r²SCAN+U predicts that Ti2WO6 in Cm has a volume of 10.9 Å³/atom.

DFT (r2SCAN) predicts that Al2Si in Immm has a volume of 15.1 Å³/atom.